Calculated properties

| Compound | Space group | System | Functional | Result | experiment |
|---|---|---|---|---|---|
| ZrOS (zirconium oxysulfide) | F-43m | - | TASK | conduction-band effective mass 0.60 m₀ | - |
| ZrO2 | Pca21 | +1% biaxial strain in the (100) plane | rigid-ion Morse (force field) | E_strain 3.745 meV atom⁻¹; mean in-plane normal stress in the tension-positive convention 5.236 GPa | - |
| WMoO6 | P4mm | - | LDA | theoretical minimum direct band gap 0.159 eV | - |
| zinc-blende gallium phosphide | F-43m | in the AlP lattice | r²SCAN | hole conductivity effective mass (directional harmonic mean) 0.223 m₀ | unstrained GaP (F-43m): hole mass = 0.5 m_e (mean value) |